formula & symmetry & theory & cell volume per atom [Å^3/atom] \\
\hline
CsPo$_2$Ti & C2/c & r2SCAN+rVV10 & 42.7 \\
AlCaPt$_2$Zn & I-4m2 & DFT (r2SCAN) & 18.6 \\